First-principles data

Q: What does DFT (r2SCAN) give for a-Sc$_{0.36}$Hf$_{0.34}$Zr$_{0.3}$O$_{1.82}$ (remark: a learned potential made the glass)?
A: The zero-frequency dielectric constant is 21.5.

Task: estimate the DFT (r2SCAN) result for a-Hf$_{0.82}$Sc$_{0.18}$O$_{1.91}$ (remark: a learned potential made the glass).
Answer: zero-frequency dielectric constant 19.2

Task: estimate the DFT (r2SCAN) result for amorphous In47Zn31Sn22 oxide (remark: a learned potential made the glass).
Answer: zero-frequency dielectric constant 15.1

Q: What does DFT (r2SCAN) give for amorphous As37Ge16Se30S17 (remark: a learned potential made the glass)?
A: The zero-frequency dielectric constant is 9.40.

Q: What does DFT (r2SCAN) give for a-SiBAlLaO$_{x}$N$_{y}$ (Si:B:Al:La = 41:24:18:17, O:N = 58:42) (remark: a learned potential made the glass)?
A: The zero-frequency dielectric constant is 9.81.

Q: What does DFT (r2SCAN) give for a-Ge$_{0.23}$Sb$_{0.18}$Te$_{0.18}$Se$_{0.41}$ (remark: a learned potential made the glass)?
A: The zero-frequency dielectric constant is 22.4.

Task: estimate the DFT (r2SCAN) result for a-Ge$_{0.1}$Si$_{0.12}$As$_{0.29}$Se$_{0.49}$ (remark: a learned potential made the glass).
Answer: zero-frequency dielectric constant 9.08

Q: What does DFT (r2SCAN) give for a-Ge$_{0.25}$Se$_{0.46}$S$_{0.29}$ (remark: a learned potential made the glass)?
A: The zero-frequency dielectric constant is 6.87.